| crystal | case | method | remark | ¹⁷O QCC (C_Q) [MHz] | EFG asymmetry parameter η |
|---|---|---|---|---|---|
| amorphous Ga2O3 | O atom (bonded to 3 Ga at 1.85 to 1.91 Å) (the lower in coupling of 2 such), sample 6, generated by quenching, no defect introduced | DFT-r2SCAN | such values missed their lab check; a learned potential made the glass | 5.95 | 0.32 |